Simulation summary

When a neutral vacancy on the Mn sublattice in monoclinic Li2MnO3 (relative to the pure elements, supercell of 36 atoms) is calculated with r²SCAN (remark: doubtful: it includes the strain energy of another functional's geometry), the formation energy E_f is 10.82 eV.
We ran GGA-PBE on Fe3Co2Ni (P4/mmm, #123) and found that its E_f is -0.01 eV atom⁻¹.
When the (100) face of Cu3Sn (Pmmn, #59) (d_slab = 4.3 Å) is calculated with r²SCAN, the density of states N(E) averaged over approximately E_F ± 0.2 eV is 0.516 states/eV per atom.
When tungsten(IV) sulfide (WS2) (P6_3/mmc, #194) is calculated with DFT-LDA, the E_f is -1.04 eV atom⁻¹. Measurements on it find a formation enthalpy of -259.4 kJ/mol (hexagonal, 298 K).
We ran PET-OMat-S (machine-learned potential) on a substitutional Ga impurity at the Al site in BaAlGe (P-6m2, #187) (at a (0001) biaxial strain of +2.25% (ordered structure's axes), site fraction 1/8) and found that its ΔE_sub is -0.18 eV.
When a substitutional As impurity at the O site (3-fold site) in zirconium orthogermanate (ZrGeO4) (F222, #22) (at a (110) biaxial strain of +1.5% (ordered structure's axes), site fraction 1/20) is calculated with DFT-LDA, the average nearest-neighbor distance at the 3-coordinate dopant site is 2.560 Å and the relative variation of the volume per atom is 5.252 %.
When TiSiC2 (P3m1, #156) is calculated with r²SCAN, the average volume per atom is 11.7 Å3/atom.
We ran GGA-PBEsol on the (11-20) face of K2ClBr (R-3m, #166) (d_slab = 6.8 Å) and found that its electron affinity (EA) is 1.62 eV.